{"compound": "La2Cu4Ge3As", "space_group": "P4mm", "system": "Si-for-Ge substitution (Si_Ge) (site 1 of 3), 1 in 9", "method": "LDA", "average DOS within approximately ±0.4 eV of the Fermi level [states/eV per atom]": 0.247}
{"compound": "TaIr", "space_group": "Pmma", "method": "vdW-DF-cx", "average DOS within approximately ±0.4 eV of the Fermi level [states/eV per atom]": 0.763}
{"compound": "B11 TiAg", "method": "MS-PBEl", "average DOS within approximately ±0.4 eV of the Fermi level [states/eV per atom]": 0.525}
{"compound": "Mg5Zn2In", "space_group": "Fmmm", "method": "MS1", "average DOS within approximately ±0.4 eV of the Fermi level [states/eV per atom]": 0.384}
{"compound": "Ba3AlSb2O9", "space_group": "P-3m1", "system": "N-for-O substitution (N_O) (next to 2 Sb), 1 in 18", "method": "PBEsol", "average DOS within approximately ±0.4 eV of the Fermi level [states/eV per atom]": 0.041}
{"compound": "CaLaBi6", "space_group": "P4/mmm", "method": "r2SCAN", "remark": "doubtful", "average DOS within approximately ±0.4 eV of the Fermi level [states/eV per atom]": 0.577}
{"compound": "hexagonal Mn3Sn", "system": "Au-for-Sn substitution (Au_Sn), 1 in 6", "method": "r2SCAN", "average DOS within approximately ±0.4 eV of the Fermi level [states/eV per atom]": 0.720, "spin polarization ratio near the Fermi energy [%]": -50.95, "net spin magnetic moment per cell [μB]": 69.33, "largest atomic spin magnetic moment [μB]": 3.991}
{"compound": "La9In3N2", "space_group": "P-3m1", "system": "neutral C at an interstitial site (C_i), 28-atom cell", "method": "r2SCAN", "average DOS within approximately ±0.4 eV of the Fermi level [states/eV per atom]": 0.645}
{"compound": "ordered PtS0.5Se0.5Te", "space_group": "P-3m1", "method": "r2SCAN+D3(BJ)", "average DOS within approximately ±0.4 eV of the Fermi level [states/eV per atom]": 0.381}
{"compound": "La6NSe3S2", "space_group": "C2/m", "method": "BEEF-vdW", "average DOS within approximately ±0.4 eV of the Fermi level [states/eV per atom]": 0.517}
{"compound": "Ca2Pt4GaSi3", "space_group": "P-4m2", "system": "neutral H at an interstitial site (H_i), 40-atom cell", "method": "HSE06", "average DOS within approximately ±0.4 eV of the Fermi level [states/eV per atom]": 0.383}
{"compound": "V2MoGe6", "space_group": "C222", "system": "neutral vacant vanadium site (Va_V), 36-atom cell", "method": "PBEsol", "average DOS within approximately ±0.4 eV of the Fermi level [states/eV per atom]": 0.465}
{"compound": "Ca2IrAgC", "space_group": "P4/mmm", "system": "neutral vacant Ir site (Va_Ir), 30-atom cell", "method": "r2SCAN", "average DOS within approximately ±0.4 eV of the Fermi level [states/eV per atom]": 0.349}
{"compound": "YPd2Sn", "space_group": "P63/mmc", "method": "HSE06", "average DOS within approximately ±0.4 eV of the Fermi level [states/eV per atom]": 0.380}
{"compound": "NbWSe4", "space_group": "Cm", "method": "HSE06+D3(BJ)", "average DOS within approximately ±0.4 eV of the Fermi level [states/eV per atom]": 0.313}
{"compound": "Ta2C", "space_group": "Pnma", "method": "HSE06", "average DOS within approximately ±0.4 eV of the Fermi level [states/eV per atom]": 0.171, "G_Hill [GPa]": 171.3, "Hill-averaged Young's modulus [GPa]": 427.2, "polycrystalline Poisson's ratio ν (Hill average)": 0.247, "longitudinal sound speed in the polycrystalline material [km/s]": 5.811, "polycrystalline transverse sound velocity [km/s]": 3.368}
{"compound": "Sr2RuFeO6", "space_group": "C2/m", "system": "neutral Ru vacancy, 40-atom cell", "method": "PBEsol", "remark": "doubtful: the moment doesn't fit the electron count, so bands are partly filled on this k-mesh", "average DOS within approximately ±0.4 eV of the Fermi level [states/eV per atom]": 0.416, "spin polarization ratio near the Fermi energy [%]": 30.81, "net spin magnetic moment per cell [μB]": 18.27, "largest atomic spin magnetic moment [μB]": 2.525}
{"compound": "TiSn3NbS10", "space_group": "P3m1", "system": "neutral Ti-on-Sn antisite (Ti_Sn) (site 2 of 3), 45-atom cell", "method": "r2SCAN+D3(BJ)", "average DOS within approximately ±0.4 eV of the Fermi level [states/eV per atom]": 0.238}
{"compound": "Pd3Pt3CoAl2", "space_group": "Cm", "method": "SOGGA", "average DOS within approximately ±0.4 eV of the Fermi level [states/eV per atom]": 0.797, "spin polarization ratio near the Fermi energy [%]": -48.74, "largest atomic spin magnetic moment [μB]": 1.756}
{"compound": "LaNi3GaB", "space_group": "P-31m", "system": "neutral Ga-on-B antisite, 36-atom cell", "method": "HSE06", "average DOS within approximately ±0.4 eV of the Fermi level [states/eV per atom]": 0.469}
{"compound": "Ta4Nb3VC8", "space_group": "P2/m", "method": "mBEEF", "average DOS within approximately ±0.4 eV of the Fermi level [states/eV per atom]": 0.366}
{"compound": "LaTiSi", "space_group": "P4/nmm", "method": "r2SCAN", "average DOS within approximately ±0.4 eV of the Fermi level [states/eV per atom]": 1.123}
{"compound": "dizirconium silicide", "space_group": "I4/mcm", "system": "Na-for-Si substitution (Na_Si), 25% Na", "method": "HSE06", "average DOS within approximately ±0.4 eV of the Fermi level [states/eV per atom]": 0.441}
{"compound": "MgSc3Pd12", "space_group": "P4/mmm", "system": "neutral vacant Pd site (Va_Pd) (site 4 of 5), 32-atom cell", "method": "SOGGA", "average DOS within approximately ±0.4 eV of the Fermi level [states/eV per atom]": 0.751}